Q: What does PBEsol give for Ta_{Nb} in rock-salt niobium(IV) carbide (Fm-3m) (1 in 16)?
A: The electronic density of states near the Fermi level (within about 0.4 eV) is 0.357 states/eV per atom.

Task: estimate the PBEsol result for the (001) surface of Pt2Mo-type VNi2 (Immm) (15.0 Å film).
Answer: electronic density of states near the Fermi level (within about 0.2 eV) 1.102 states/eV per atom

Q: What does PBE give for Cs₂AgBiI₅Br (I4mm)?
A: The calculated band gap E_g is 0.72 eV.

Task: estimate the PBE result for the (10-10) Pt₂CuAl₆ surface (P-3m1) (14.3 Å film).
Answer: nearest-neighbor distance averaged over all atoms 2.510 angstrom, extent of the slab's atomic coordinates along the surface normal 13.10 angstrom and minimum interatomic distance 2.432 angstrom

Q: What does HSE06 give for MgZnO2 (P3m1)?
A: The calculated band gap E_g is 3.51 eV.
When Mg0.5Zn0.5O (alloy) is measured, the band gap is 4.5 eV (film, metastable solid solution).

Q: What does MACE-MPA-0 (machine-learned potential) give for HfZr₄O₁₀ (I4/m)?
A: The C44 is 40.84 GPa.

Q: What does r2SCAN give for the (11-20) RuIr surface (R-3m) (5.4 Å film)?
A: The nearest-neighbor distance averaged over all atoms is 2.544 angstrom, the extent of the slab's atomic coordinates along the surface normal is 3.694 angstrom and the minimum interatomic distance is 2.536 angstrom.

Task: estimate the LDA result for an atomically thin sheet of HfZrSe₂Te₂ (Pm) (1 layer) (remark: doubtful: differences from other cells or methods may come from unequal k-meshes, smearings or other settings).
Answer: electronic density of states near the Fermi level (within about 0.2 eV) 0.198 states/eV per atom